First-principles data

Within LDA, anti-Ruddlesden–Popper Ca<sub>4</sub>Bi<sub>2</sub>O (remark: without LO-TO splitting) is found to have a highest optical phonon frequency at Γ of 352 cm-1.
Within PBEsol, tungsten(VI) oxide (#221) (+0.5% biaxial strain in the (001) plane) (remark: without LO-TO splitting) is found to have a highest optical phonon frequency at Γ of 562 cm-1.
WC-type MoN (P-6m2) was studied in PBEsol (remark: without LO-TO splitting), where its highest optical phonon frequency at Γ equals 509 cm-1.
Within LDA, Zn<sub>5</sub>S<sub>3</sub>SeTe (#160) (remark: without LO-TO splitting) is found to have a highest optical phonon frequency at Γ of 347 cm-1.
InBPAs (#25) was studied in PET-OMat-S (machine-learned potential) (remark: without LO-TO splitting), where its highest optical phonon frequency at Γ equals 579 cm-1.
NaMgAs (#129) (-1.5% biaxial strain in the (001) plane) was studied in PBEsol (remark: without LO-TO splitting), where its highest optical phonon frequency at Γ equals 315 cm-1.
Ca<sub>3</sub>ZnS<sub>4</sub> (#221) was studied in PBEsol (remark: without LO-TO splitting), where its highest optical phonon frequency at Γ equals 295 cm-1.
Within r2SCAN+D3(BJ), chalcopyrite CuGaSe2 (I-42d) (+3% biaxial strain in the (001) plane) (remark: without LO-TO splitting) is found to have a highest optical phonon frequency at Γ of 243 cm-1. Experimentally, unstrained CuGaSe2 (chalcopyrite, I-42d) has a highest zone-centre phonon of 273 cm⁻¹ (single crystal, E mode, Raman).
GeSiSb<sub>2</sub> (#160) was studied in LDA (remark: without LO-TO splitting), where its highest optical phonon frequency at Γ equals 391 cm-1.
Within LDA, AlSn (#187) (-4.5% uniaxial strain along [0001], other dimensions held) (remark: without LO-TO splitting) is found to have a highest optical phonon frequency at Γ of 254 cm-1.
In<sub>8</sub>Te<sub>3</sub>Se<sub>3</sub>S<sub>2</sub> (#6) was studied in SevenNet-l3i5+D3(BJ) (machine-learned potential) (remark: without LO-TO splitting), where its highest optical phonon frequency at Γ equals 258 cm-1.
Mo<sub>2</sub>SSe<sub>2</sub>Te (#156) was studied in LDA (remark: without LO-TO splitting), where its highest optical phonon frequency at Γ equals 426 cm-1.
Within PBE, wurtzite magnesium telluride (+3% biaxial strain in the (10-10) plane) (remark: without LO-TO splitting) is found to have a highest optical phonon frequency at Γ of 247 cm-1.
CsInNb2O7 (P4/mmm) was studied in MACE-MPA-0 (machine-learned potential) (remark: without LO-TO splitting), where its highest optical phonon frequency at Γ equals 875 cm-1.
Ge<sub>3</sub>Si (#156) (+2.25% shear strain between [0001] and [11-20]) was studied in PBEsol (remark: without LO-TO splitting), where its highest optical phonon frequency at Γ equals 391 cm-1.
InGaSe2 (R3m) was studied in optB88-vdW (remark: without LO-TO splitting), where its highest optical phonon frequency at Γ equals 256 cm-1.
K<sub>2</sub>SrH<sub>2</sub>I<sub>2</sub> (#123) (at 4 GPa) was studied in PET-OMAD-S+D3(BJ) (machine-learned potential) (remark: without LO-TO splitting), where its highest optical phonon frequency at Γ equals 1435 cm-1.
Within PET-MAD-S 1.6 (machine-learned potential), InGaPSb (#156) (+2% biaxial strain in the (0001) plane) (remark: without LO-TO splitting) is found to have a highest optical phonon frequency at Γ of 303 cm-1.
InAlAsBi (#160) was studied in LDA (remark: without LO-TO splitting), where its highest optical phonon frequency at Γ equals 349 cm-1.
Within MACE-MPA-0 (machine-learned potential), TiCo<sub>2</sub>Ag (#123) (remark: without LO-TO splitting) is found to have a highest optical phonon frequency at Γ of 260 cm-1.
Within EAM (force field), W<sub>4</sub>CoNi (#166) (remark: doubtful: it relaxed to a cell whose proportions differ from the given one's by over 8%; without LO-TO splitting) is found to have a highest optical phonon frequency at Γ of 261 cm-1.
Within PBE, hafnium nitride (#225) (on the lattice of TiN) (remark: without LO-TO splitting) is found to have a highest optical phonon frequency at Γ of 687 cm-1.
Within PET-OMAD-S (machine-learned potential), Cd<sub>2</sub>HgS<sub>3</sub> (#156) (+2% biaxial strain in the (0001) plane, other dimensions held) (remark: without LO-TO splitting) is found to have a highest optical phonon frequency at Γ of 274 cm-1.
Fe<sub>3</sub>NiB<sub>4</sub> (#8) was studied in MACE-MPA-0 (machine-learned potential) (remark: without LO-TO splitting), where its highest optical phonon frequency at Γ equals 685 cm-1.
PtPdHg<sub>2</sub> (#12) was studied in PET-OMAD-S (machine-learned potential) (remark: without LO-TO splitting), where its highest optical phonon frequency at Γ equals 187 cm-1.
Au<sub>2</sub>PbSnO<sub>4</sub> (#164) was studied in MACE-MPA-0 (machine-learned potential) (remark: without LO-TO splitting), where its highest optical phonon frequency at Γ equals 484 cm-1.
Within SevenNet-l3i5 (machine-learned potential), cubic CsO<sub>4</sub>Cl (+2.4% biaxial strain in the (111) plane) (remark: without LO-TO splitting) is found to have a highest optical phonon frequency at Γ of 1006 cm-1.
Within Tersoff (force field), GeSi<sub>7</sub> (#6) (+1.2% uniaxial strain along [001]) (remark: without LO-TO splitting) is found to have a highest optical phonon frequency at Γ of 527 cm-1.
Within LDA, α-SnO (P4/nmm) (+1.6% biaxial strain in the (100) plane, other dimensions held) (remark: without LO-TO splitting) is found to have a highest optical phonon frequency at Γ of 455 cm-1.
K<sub>3</sub>Cl<sub>2</sub>Br (#139) (+3% uniaxial strain along [110]) was studied in PBE (remark: without LO-TO splitting), where its highest optical phonon frequency at Γ equals 139 cm-1.
PtCoNi<sub>2</sub>Si<sub>8</sub> (#8) was studied in SevenNet-0 (machine-learned potential) (remark: without LO-TO splitting), where its highest optical phonon frequency at Γ equals 357 cm-1.
Within PW91, lonsdaleite (carbon) (#194) (remark: without LO-TO splitting) is found to have a highest optical phonon frequency at Γ of 1294 cm-1. As measured, C (diamond, Fd-3m) has a highest zone-centre phonon of 1331 cm⁻¹ (Raman).